First-principles data

Task: estimate the HSE06 result for B on C's site next to P on Si's site in 4H-SiC (P63mc) (4H polytype, charge +1, spin 1/2, on the quasi-cubic site of C and the quasi-cubic site of Si, about C1 symmetry, nucleus: B with 1 P at 1.87 Å and 3 Si at 1.95 to 2.02 Å, part of the defect and with the most spin) (remark: in a test radical the isotropic part was over 25% off the all-electron value).
Answer: principal ¹¹B hyperfine coupling constant of smallest magnitude -10.9 MHz, boron-11 HFC principal value (second largest in magnitude) -11.3 MHz, largest-magnitude principal value of A(¹¹B) 55.2 MHz and core-polarization correction to the ¹¹B Fermi-contact hyperfine coupling -29.1 MHz

Q: What does HSE06 give for a nearest-neighbor Mg_{B}–Vac_{N} pair in cubic boron nitride (charge +1, spin 1/2, about C3v symmetry, nucleus: B with 4 N at 1.55 to 1.57 Å, 2.58 Å from the atom with the most spin, mean of 3 alike) (remark: in a test radical the isotropic part was over 25% off the all-electron value)?
A: The principal ¹¹B hyperfine coupling constant of smallest magnitude is 2.52 MHz, the boron-11 HFC principal value (second largest in magnitude) is 2.61 MHz, the largest-magnitude principal value of A(¹¹B) is 4.77 MHz and the core-polarization correction to the ¹¹B Fermi-contact hyperfine coupling is -0.16 MHz.